Calculated properties

| Compound | Case | Theory | Remark | Result |
|---|---|---|---|---|
| the aqueous cleavage of the Si-C bond of SiF3-CH2Cl (a cluster model of a low-k film, as made or after a plasma) by water | 3 further explicit waters, in pure water, associative path | PBE0-D3(BJ)/SMD//B3LYP-D4 | this method missed its lab check | relative Gibbs energy of intermediate 1 (adduct, 25 °C, separated reactants = 0) 13.7 kJ mol⁻¹; relative free energy at 25 °C of the adduct formed as the second intermediate, with the sum of the isolated reactants set to zero 14.0 kJ mol⁻¹; G_rel(TS3) referenced to separated reactants, Si-C bond cleavage plus H transfer, 25 °C 134.6 kJ mol⁻¹; relative Gibbs energy of the post-reaction complex (25 °C, separated reactants as zero) -80.2 kJ mol⁻¹ |
| Ge–Cl bond cleavage in Ge(OH)₃-Cl by H₃PO₄ in aqueous solution | associative pathway, 3 additional explicit waters, etchant concentration 1 mol/L | ωB97M-V/C-PCM//B3LYP-D4 | this method missed its lab check | relative Gibbs energy of intermediate 1 (adduct, 25 °C, separated reactants = 0) -16.7 kJ mol⁻¹ |